Rb3K2AgBiSb [R3m] by r2SCAN meta-GGA => highest zone-centre vibration of the computed cell 173.6 cm⁻¹, energy of mixing from Rb3K2AgSb2 and Rb3K2AgBi2 in the R-3m structure 0.678 meV/atom
NiCN2 [R-3m], -4.5% biaxial strain in the (0001) plane by MACE-MPA-0 (machine-learned potential) => highest zone-centre vibration of the computed cell 1958 cm⁻¹, energy relative to the unstrained cell 27.26 meV/atom, mean in-plane stress, positive in tension -10.53 GPa
CdHg2STe3Zn [#38] by r2SCAN meta-GGA => highest zone-centre vibration of the computed cell 228.5 cm⁻¹, energy of mixing from CdHg3STe3 and CdZn3STe3 in the Amm2 structure 2.569 meV/atom
MnHgCl2 [C2/m], +2.4% biaxial strain in the (010) plane by DFT (PBEsol) => highest zone-centre vibration of the computed cell 258.4 cm⁻¹, largest spin moment on one atom 4.401 μB, energy relative to the unstrained cell 2.134 meV/atom, mean in-plane stress, positive in tension 0.525 GPa
AlAsIn3Sb3 [#25] by r2SCAN meta-GGA => highest zone-centre vibration of the computed cell 313.4 cm⁻¹, energy of mixing from In3AlAs4 and In3AlSb4 in the Pmm2 structure 17.46 meV/atom
Nb2O5 [#2], same cell size and shape as V2O5 by PET-OMAD-S+D3(BJ) (machine-learned potential) => highest zone-centre vibration of the computed cell 1030 cm⁻¹
F2LaLuSe2 [#38] by DFT (PBEsol) => highest zone-centre vibration of the computed cell 431.7 cm⁻¹, energy of mixing from LuSeF and LaSeF in the Cmcm structure 30.60 meV/atom
GaO2SY [#99] by r2SCAN meta-GGA => highest zone-centre vibration of the computed cell 658.1 cm⁻¹
AgBrCl2Pb [#6] by PET-MAD-S 1.6 (machine-learned potential) => highest zone-centre vibration of the computed cell 209.3 cm⁻¹, energy of mixing from AgPbBr3 and AgPbCl3 in the Pm structure -0.918 meV/atom
Al3GaN2P2 [#139] by PET-OMAD-S (machine-learned potential) => highest zone-centre vibration of the computed cell 511.7 cm⁻¹
Ge2SiSn [#31] by r2SCAN meta-GGA => highest zone-centre vibration of the computed cell 387.9 cm⁻¹, energy of mixing from SnGe3 and SnSi3 in the Pmn21 structure 4.824 meV/atom
BaCa2NbO9SrTa [#156] by MACE-MPA-0 (machine-learned potential) => highest zone-centre vibration of the computed cell 846.9 cm⁻¹
GaHO2 [#36] by rVV10 => highest zone-centre vibration of the computed cell 3075 cm⁻¹
Cu3AuSn4Sb4 [P-43m] by DFT (PBEsol) (remark: doubtful) => highest zone-centre vibration of the computed cell 139.2 cm⁻¹
C2CaMgN4 [#10] by DFT (PBEsol) => highest zone-centre vibration of the computed cell 2109 cm⁻¹, energy of mixing from MgCN2 and CaCN2 in the R-3m structure 24.24 meV/atom
CsCl-type RuSc by MACE-MPA-0 (machine-learned potential) => highest zone-centre vibration of the computed cell 223.0 cm⁻¹
KRbGeAs2 [Ima2] by HSE06 hybrid DFT => highest zone-centre vibration of the computed cell 277.6 cm⁻¹, energy of mixing from Rb2GeAs2 and K2GeAs2 in the Ibam structure 2.902 meV/atom
Rb2Po [I4/mmm] by DFT (PBEsol) => highest zone-centre vibration of the computed cell 85.28 cm⁻¹
VW3 [#225] by PET-OMat-S (machine-learned potential) => highest zone-centre vibration of the computed cell 277.0 cm⁻¹
AsGa3InSb3 [#25] by r2SCAN meta-GGA => highest zone-centre vibration of the computed cell 237.8 cm⁻¹, energy of mixing from InGa3As4 and InGa3Sb4 in the Pmm2 structure 27.45 meV/atom
La3OTe2 [#12] by MACE-MPA-0 (machine-learned potential) => highest zone-centre vibration of the computed cell 186.7 cm⁻¹
C2GeSn [#65] by DFT (PBEsol) => highest zone-centre vibration of the computed cell 763.6 cm⁻¹, energy of mixing from GeC and SnC in the P42/mnm structure 35.58 meV/atom
Sr2Pb3GeSb3As [Cm] by r2SCAN meta-GGA => highest zone-centre vibration of the computed cell 167.0 cm⁻¹, energy of mixing from Sr2Ge4Sb3As and Sr2Pb4Sb3As in the Cm structure -1.109 meV/atom
CdCsLiSeTe [#20] by AM05 => highest zone-centre vibration of the computed cell 305.1 cm⁻¹, energy of mixing from CsLiCdTe2 and CsLiCdSe2 in the I-4m2 structure 7.522 meV/atom
Ba3GeO [#221] by MACE-MPA-0 (machine-learned potential) => highest zone-centre vibration of the computed cell 285.2 cm⁻¹
AgAlCOCl4 [P-1] by r²SCAN+D3(BJ) => highest zone-centre vibration of the computed cell 2197 cm⁻¹
Ag2GeS4Zn [#7] by PET-OMat-S (machine-learned potential) => highest zone-centre vibration of the computed cell 361.6 cm⁻¹
Na2FeBr4 [Cmmm] by r2SCAN meta-GGA => highest zone-centre vibration of the computed cell 210.3 cm⁻¹, largest spin moment on one atom 3.632 μB
HgMg2S3 [#9] by DFT (PBEsol) => highest zone-centre vibration of the computed cell 349.3 cm⁻¹
CoLu3Ni2 [#123] by MACE-MPA-0 (machine-learned potential) => highest zone-centre vibration of the computed cell 149.2 cm⁻¹
SrCl2 [Pnma] by HSE06 hybrid DFT => highest zone-centre vibration of the computed cell 210.7 cm⁻¹
La2CdPbO4Br2 [Amm2] by MACE-MPA-0 (machine-learned potential) => highest zone-centre vibration of the computed cell 493.2 cm⁻¹, energy of mixing from LaPbO2Br and LaCdO2Br in the I4mm structure 0.814 meV/atom